First-principles data

C1b NiMnSb by DFT (PBEsol) → density of states within about 0.2 eV of the Fermi energy 0.242 states/eV per atom, mean Fermi velocity ⟨v_F⟩ 8.143 10⁵ m/s, near-E_F spin polarization 93.49 %, largest atomic spin magnetic moment 3.614 Bohr magnetons [measured: ordered moment 3.85 μB (half-Heusler, for Mn, spin moment only, XMCD sum rules)]
CuInAl (Fmmm, #69), (110) surface plane, 4.4 Å thick film by DFT (PBEsol) → avg. NN distance r_NN 2.579 Å, extent of the slab's atomic coordinates along the surface normal 3.307 Å, minimum atomic pair distance r_min 2.482 Å
Ba2SrPbO (P4/mmm, #123) by DFT (PBEsol) → enthalpy of formation -1.4 eV atom⁻¹
SnPtS4 (P2/m) by DFT (LDA) (remark: doubtful: it includes the strain energy of another functional's geometry) → enthalpy of formation -0.5 eV atom⁻¹